First-principles data

With non-spin-polarized r²SCAN+rVV10//rev-vdW-DF2 in VASP, we obtain for the loss of one O atom from adsorbed MoOF2 to the Mo(110) surface, leaving MoF2* and O* (remark: the same calculation in rev-vdW-DF2 missed its lab check; these minima needn't be the lowest) a forward barrier height from the neighbouring reactant-side minimum to the transition state of 0.239 eV and a reverse barrier height measured from the first local minimum past the saddle point of 0.004 eV.